{"formula": "chalcopyrite SnZnAs₂", "case": "Co-for-Sn substitution (Co_Sn), sublattice concentration 1/10", "xc": "DFT (r2SCAN)", "total spin magnetic moment of the cell [μB]": 1.046, "largest on-site spin moment [μB]": 1.321}
{"formula": "Ba₃SeO₆", "sg": "R-3, rhombohedral", "case": "Cs-for-Ba substitution (Cs_Ba) (6-fold site), sublattice concentration 1/9", "xc": "DFT (r2SCAN)", "total spin magnetic moment of the cell [μB]": 1, "largest on-site spin moment [μB]": 0.088}
{"formula": "Ca2MnI6", "case": "neutral I vacancy in a sheet, 36-atom cell", "xc": "DFT-LDA", "total spin magnetic moment of the cell [μB]": 19, "largest on-site spin moment [μB]": 4.175}
{"formula": "Heusler Co2MnGa", "sg": "Fm-3m", "xc": "DFT (r2SCAN)", "total spin magnetic moment of the cell [μB]": 34.8, "largest on-site spin moment [μB]": 2.978, "experimental value": "ordered moment = 3 μB (L21, for Mn)"}
{"formula": "Zn₂Cd₄S₅Te", "sg": "P3m1, trigonal", "case": "neutral missing Zn atom (V_Zn) (next to 4 S), periodic cell with 36 atoms", "xc": "DFT (PBEsol)", "remark": "doubtful: the moment doesn't fit the electron count, so bands are partly filled on this k-mesh", "total spin magnetic moment of the cell [μB]": 0.750, "largest on-site spin moment [μB]": 0.151}
{"formula": "CoCu₂Ba₂O₂S₂", "sg": "I4/mmm, tetragonal", "case": "neutral He at an interstitial site (Heᵢ), periodic cell with 36 atoms", "xc": "HSE12", "remark": "doubtful: the run may have ended in a false, metastable or unconverged electronic or spin state", "total spin magnetic moment of the cell [μB]": 8}
{"formula": "moissanite-6H (SiC)", "case": "Te-for-Si substitution (Te_Si) (site 1 of 3), sublattice concentration 1/24", "xc": "GAM", "remark": "doubtful", "total spin magnetic moment of the cell [μB]": 0.376, "largest on-site spin moment [μB]": 0.057}
{"formula": "NaRb₅O₂Te", "sg": "P4/mmm, tetragonal", "case": "neutral missing Na atom (V_Na), periodic cell with 36 atoms", "xc": "RS-DDH", "total spin magnetic moment of the cell [μB]": 1, "largest on-site spin moment [μB]": 0.573}
{"formula": "GeSe", "case": "Al-for-Ge substitution (Al_Ge) in a sheet, doped with 11.1% aluminum", "xc": "DFT (r2SCAN)", "remark": "doubtful", "total spin magnetic moment of the cell [μB]": 0.500, "largest on-site spin moment [μB]": 0.033}
{"formula": "chalcopyrite MgSiAs2", "sg": "I-42d", "case": "Sc substituting for Mg, 1 in 16", "xc": "SCAN+rVV10", "remark": "doubtful: the moment doesn't fit the electron count, so bands are partly filled on this k-mesh", "total spin magnetic moment of the cell [μB]": 0.749, "largest on-site spin moment [μB]": 0.385}
{"formula": "GaCoCr₂O₆", "sg": "R3, rhombohedral", "case": "Ni-for-Co substitution (Ni_Co), doped with 25% nickel", "xc": "optB86b-vdW+SOC", "total spin magnetic moment of the cell [μB]": 24.99, "largest on-site spin moment [μB]": 2.771, "largest orbital moment magnitude on any atom [μB]": 0.108}
{"formula": "M-fergusonite NbLuO₄", "case": "Fe-for-Nb substitution (Fe_Nb), sublattice concentration 1/4", "xc": "DFT (PBEsol)", "total spin magnetic moment of the cell [μB]": 3, "largest on-site spin moment [μB]": 2.067}
{"formula": "BiCoAsO₅", "sg": "P-1, triclinic", "case": "neutral Li at an interstitial site (Liᵢ), periodic cell with 32 atoms", "xc": "PBEsol+U", "total spin magnetic moment of the cell [μB]": 11, "largest on-site spin moment [μB]": 2.786}
{"formula": "AlInPAs", "sg": "I2₁2₁2₁, orthorhombic", "case": "neutral missing P atom (V_P), periodic cell with 32 atoms", "xc": "DFT (r2SCAN)", "remark": "doubtful: the moment doesn't fit the electron count, so bands are partly filled on this k-mesh", "total spin magnetic moment of the cell [μB]": 0.778, "largest on-site spin moment [μB]": 0.066}
{"formula": "Zn₂CdMgO₄", "sg": "Pm, monoclinic", "case": "N-for-O substitution (N_O) (next to 2 Cd, 1 Mg and 1 Zn), doped with 12.5% nitrogen", "xc": "DFT (r2SCAN)", "total spin magnetic moment of the cell [μB]": 1, "largest on-site spin moment [μB]": 0.509}
{"formula": "TiLiRb₂Cl₆", "sg": "P-3m1, trigonal", "case": "neutral interstitial Rb (Rbᵢ), periodic cell with 30 atoms", "xc": "BEEF-vdW", "total spin magnetic moment of the cell [μB]": 4, "largest on-site spin moment [μB]": 1.145}
{"formula": "GSO (Gd₂SiO₅)", "case": "Al-for-Si substitution (Al_Si), sublattice concentration 1/4", "xc": "DFT (r2SCAN)", "total spin magnetic moment of the cell [μB]": 55, "largest on-site spin moment [μB]": 6.938}
{"formula": "Ti₂HfO₆", "sg": "P1, triclinic", "case": "neutral missing O atom (V_O) (site 3 of 6), periodic cell with 36 atoms", "xc": "hybrid DFT (HSE06)", "remark": "doubtful: two programs disagree under PBEsol", "total spin magnetic moment of the cell [μB]": 2}
{"formula": "HgZn2S2Se", "sg": "P3m1", "case": "Tl substituting for Hg, 1 in 4", "xc": "AM05", "remark": "doubtful: the moment doesn't fit the electron count, so bands are partly filled on this k-mesh", "total spin magnetic moment of the cell [μB]": 0.771, "largest on-site spin moment [μB]": 0.157}
{"formula": "NiCrMg₆O₈", "sg": "P4/mmm, tetragonal", "case": "neutral missing Mg atom (V_Mg) (site 2 of 3), periodic cell with 32 atoms", "xc": "HSE12", "total spin magnetic moment of the cell [μB]": 10, "largest on-site spin moment [μB]": 2.662}
{"formula": "paramelaconite (Cu₄O₃)", "case": "As-for-O substitution (As_O) (site 2 of 2), doped with 16.7% arsenic", "xc": "hybrid DFT (HSE06)", "remark": "doubtful", "total spin magnetic moment of the cell [μB]": 1, "largest on-site spin moment [μB]": 0.697}
{"formula": "Cd₆SSe₂Te₃", "sg": "P-4m2, tetragonal", "case": "neutral antisite Cd on the Te sublattice (Cd_Te) (site 1 of 2), periodic cell with 24 atoms", "xc": "mBEEF", "remark": "doubtful: the moment doesn't fit the electron count, so bands are partly filled on this k-mesh", "total spin magnetic moment of the cell [μB]": 1.777, "largest on-site spin moment [μB]": 0.122}
{"formula": "zircon-type VYO₄", "case": "Rh-for-Y substitution (Rh_Y), sublattice concentration 1/6", "xc": "DFT (r2SCAN)", "total spin magnetic moment of the cell [μB]": 4, "largest on-site spin moment [μB]": 2.707}
{"formula": "SnSi₂N₄", "sg": "Cc, monoclinic", "case": "C-for-N substitution (C_N) (site 2 of 4), sublattice concentration 1/16", "xc": "vdW-DF-cx", "total spin magnetic moment of the cell [μB]": 1, "largest on-site spin moment [μB]": 0.516}